monoclinic ScSeF (C2/m, no. 12), at the lattice parameters of InSeF | rev-vdW-DF2 | calculated band gap: 1.85 eV
V6NiBi2 (P-62m) | DFT (PBEsol) | elastic constant C33: 177.4 GPa | elastic constant C44: 46.16 GPa | Hill-averaged Poisson ratio: 0.363 | longitudinal acoustic velocity (polycrystalline average): 4.590 km s⁻¹ | transverse elastic wave velocity in the polycrystal: 2.130 km s⁻¹ | elastic Debye temperature θ_D: 285.0 K
hexagonal Sr4PdCuZn2 (P-6m2, no. 187) | BEEF-vdW | electronic DOS in a window of about ±0.2 eV centered on the Fermi energy: 0.780 states/eV per atom
monoclinic Ca2Ta2O7 (P21, no. 4) | DFT (r2SCAN) | formation energy from the elements: -3.33 eV per atom
orthorhombic ScCuGa2 (Cmcm, no. 63) | PET-MAD-S 1.6 (machine-learned potential) | G_H: 59.73 GPa | Hill-averaged Young's modulus: 148.9 GPa | Hill-averaged Poisson ratio: 0.246 | longitudinal acoustic velocity (polycrystalline average): 5.232 km s⁻¹ | transverse elastic wave velocity in the polycrystal: 3.036 km s⁻¹ | elastic Debye temperature θ_D: 399.0 K
Pb2Hg2SeTe3 (Cm) | MACE-MPA-0 (machine-learned potential) | G_H: 10.84 GPa | Hill-averaged Young's modulus: 29.19 GPa | Hill-averaged Poisson ratio: 0.346 | longitudinal acoustic velocity (polycrystalline average): 2.487 km s⁻¹ | transverse elastic wave velocity in the polycrystal: 1.207 km s⁻¹ | elastic Debye temperature θ_D: 122.7 K
tetragonal Hf2PdSi2 (P4/mbm, no. 127) | SevenNet-l3i5 (machine-learned potential) | K_0: 152 GPa
monoclinic Hg3Zn4Te7 (Cm, no. 8) | SevenNet-l3i5 (machine-learned potential) | atomic volume: 32.5 Å^3/atom
orthorhombic Co5Al (Amm2, no. 38), NSP calculation | DFT (PBEsol) (remark: doubtful) | unit-cell parameter c: 12.69 Å
hexagonal LuAgSi (P-62m, no. 189) | DFT (r2SCAN) | atomic volume: 18.9 Å^3/atom
BaGe4O9 (P321), +0.8% biaxial strain in the (11-20) plane | hybrid DFT (HSE06) | calculated band gap: 5.18 eV
trigonal InGa7Se7S (P3m1, no. 156), +1% (0001) biaxial strain | PBEsol+D3(BJ) | CBM effective mass: 0.11 mₑ
rhombohedral Pb4HgS5 (R-3m, no. 166) | hybrid DFT (HSE06) | calculated E_g^dir: 1.048 eV
tetragonal VAu5Ag2 (I4/mmm, no. 139) | DFT (r2SCAN) | electronic DOS in a window of about ±0.2 eV centered on the Fermi energy: 0.495 states/eV per atom | spin polarisation of the electronic states near the Fermi level: 37.57 % | highest spin moment of any atom: 2.550 μB
tetragonal CrFe2AuN (P4/mmm, no. 123) | PBEsol+SOC | magnetic moment per atom: 1.21 Bohr magnetons per atom
HAlSeO5 (C2/c) | DFT (PBEsol) | calculated E_g^dir: 2.987 eV
GaInPAs (Pmm2) | DFT (r2SCAN) | atomic volume: 24.2 Å^3/atom
HfNi2Si2 (I4/mmm) | vdW-DF2 | electronic DOS in a window of about ±0.2 eV centered on the Fermi energy: 0.536 states/eV per atom
Hf2N2Se (P63/mmc), -0.8% biaxial strain in the (0001) plane | DFT (r2SCAN) | lattice strain perpendicular to the (0001) planes: 0.558 %
Zn3SeTe2 (I-4m2) | PET-MAD-S 1.6 (machine-learned potential) | formation energy from the elements: -0.67 eV per atom
orthorhombic BiNS2F6 (Cmmm, no. 65) | HLE17 (remark: doubtful) | CBM effective mass: 3.84 mₑ
tetragonal Zn2GeSiN4 (I-42m, no. 121) | PET-OMat-S (machine-learned potential) | atomic volume: 11.1 Å^3/atom
Zr4MoN5 (R-3m) | PET-OMat-S (machine-learned potential) | formation energy from the elements: -1.49 eV per atom
cubic RuCuPtAl (F-43m, no. 216) | DFT (PBEsol) | avg. Fermi velocity v_F: 2.545 10⁵ m/s | spin polarisation of the electronic states near the Fermi level: -12.47 %